Simulation summary

A freestanding sheet of SnNi2Te2 (two layers, turned 180°, Te over Te) was studied in TM, where its near-Fermi-level density of states (DOS, window half-width ≈ 0.2 eV) equals 0.623 states/eV per atom.
Within DFT-LDA, MAX-phase GaTi2C is found to have a near-Fermi-level density of states (DOS, window half-width ≈ 0.4 eV) of 0.401 states/eV per atom.
Nb2SeS in Pmm2 (1 + 1 superlattice) was studied in DFT-LDA, where its E_form equals -0.98 eV per atom.
Within r2SCAN meta-GGA, Al2Ag3Cu3 in #25 (1 + 1 superlattice) is found to have a near-Fermi-level density of states (DOS, window half-width ≈ 0.4 eV) of 0.299 states/eV per atom.